crystal & space group & case & method & result \\
\hline
PdCu7 & Fm-3m & - & HSE06 & bulk modulus 134 GPa \\
Rb2K2BeAsP & R3m & - & HSE06 & energy of formation -0.4 eV per atom \\
RbKZnSn & P21/m & (001) in-plane biaxial strain of +3.6% & r2SCAN & energy relative to the unstrained cell 3.824 meV/atom; mean in-plane stress, positive in tension 0.448 GPa \\
Ag4CuSi & P4/mmm & - & r²SCAN+SOC & volume 18 Å³ per atom \\